crystal & symmetry & system & theory & result \\
\hline
h-BN & P63/mmc & -3% biaxial strain in the (0001) plane & rev-vdW-DF2 & strain energy per atom 58.98 meV/atom; mean in-plane stress (negative in compression) -37.52 GPa \\
ZrSiC$_{2}$ & P6$_{3}$mc, hexagonal & - & DFT-PBEsol & lattice constant a 3.315 Å; unit cell dimension c 22.18 Å; crystal density 4.510 g/cm^3; average nearest-neighbor distance 1.963 Å \\
Na$_{3}$Li$_{3}$Sb$_{2}$ & P3m1, trigonal & - & DFT-PBE & theoretical E$_{g}$ 0.9 eV \\
Sn$_{2}$PbSi & R3m, rhombohedral & +1% [0001] uniaxial strain & MACE-MPA-0 (machine-learned potential) & strain energy per atom 0.447 meV/atom; applied uniaxial stress (σ > 0 for tension) 0.437 GPa \\
α-nickel monosulfide & P6$_{3}$/mmc, hexagonal & P$\bar{3}$m1 before relaxation & DFT-PBEsol & DOS near E$_{F}$ (about ±0.2 eV) 0.661 states/eV per atom; Fermi-surface average of v$_{F}$ 3.347 10⁵ m/s \\
Hf$_{4}$S$_{7}$Se & P3m1, trigonal & - & SevenNet-l3i5+D3(BJ) (machine-learned potential) & elastic stiffness constant C$_{44}$ 12.27 GPa; Poisson's ratio (Hill) 0.250 \\
WMo & Cmmm, orthorhombic & - & DFT (r2SCAN) & DOS near E$_{F}$ (about ±0.2 eV) 0.483 states/eV per atom; Fermi-surface average of v$_{F}$ 8.178 10⁵ m/s; total-energy difference E − E_Ama2 -101.2 meV/atom \\
LuYAl2O6 & P4/mmm & on the lattice of LaYAl2O6 & optB88-vdW & hole effective mass (harmonic mean over directions) 0.770 mₑ \\
ZrTiV$_{2}$O$_{8}$ & C222, orthorhombic & -1% [100] uniaxial strain & DFT-PBEsol & lattice constant a 5.302 Å; unit-cell edge length b 9.787 Å; unit cell dimension c 5.390 Å; crystal density 4.381 g/cm^3; average nearest-neighbor distance 1.914 Å; minimum distance from V to its nearest neighbors 1.906 Å \\
SnSiO$_{4}$ & Pmma, orthorhombic & - & rigid-ion Morse (force field) & atomic volume 22 A^3/atom \\
CuAlSe2 & Amm2 & +2% biaxial strain in the (001) plane, other dimensions held & DFT (LDA) & DOS near E$_{F}$ (about ±0.2 eV) 0.222 states/eV per atom; Fermi-surface average of v$_{F}$ 8.047 10⁵ m/s \\
RbTi$_{2}$CP & P4mm, tetragonal & - & PET-OMAD-S (machine-learned potential) & atomic volume 23 A^3/atom \\